Formula; Space group; Theory; Absorptive part ε2 of the interband dielectric function averaged from 800 to 2500 nm
hexagonal Y3RuIn3Sn2; #189; DFT-r2SCAN; 20
rhombohedral vanadium diselenide; #166; r2SCAN+rVV10; 14
orthorhombic MgIr2Si; #63; DFT-r2SCAN; 25
monoclinic TiNbSe4; #10; r2SCAN+rVV10; 14
V2MnNiIr2Al2; P-4m2; DFT-r2SCAN; 34
orthorhombic PdPt2Cu; #74; DFT-r2SCAN; 46
rhombohedral Sr2YPt9; #166; DFT-r2SCAN; 45
tetragonal MgAg4Ga; #123; DFT-r2SCAN; 29
trigonal SnSb2Te3; #164; r2SCAN+rVV10; 18
tetragonal Zr2Al; #140; DFT-r2SCAN; 31
tetragonal Fe4Co2GeSi; #115; DFT-r2SCAN; 10
monoclinic Pt3AgP; #12; DFT-r2SCAN; 33
orthorhombic CaLaIrCu; #38; DFT-r2SCAN; 23
tetragonal PtAl4B; #141; DFT-r2SCAN; 12
Pd3Pt3In2; Pmmm; DFT-r2SCAN; 32
tetragonal MnCu4; #87; DFT-r2SCAN; 10
monoclinic NiIr; #12; DFT-r2SCAN; 94
orthorhombic Y2FeRh2Ir2B4; #69; DFT-r2SCAN; 25
Fe2TiGe; P4/mmm; DFT-r2SCAN; 38
tetragonal Ru2SnGe; #123; DFT-r2SCAN; 24
Sc3Ni2; P-3m1; DFT-r2SCAN; 29
monoclinic Ta6O; #12; DFT-r2SCAN; 39
hexagonal ScRu6As4; #187; DFT-r2SCAN; 36
orthorhombic Li8Nd7Ge10; #65; DFT-r2SCAN; 20